Calculated properties

Formula & System & Theory & Maximum F–Ta–P valence angle [deg] \\
\hline
gaseous TaF5(PMe3) & name: pentafluoro(trimethylphosphine)tantalum & ωB97X-D3(BJ) & 178 \\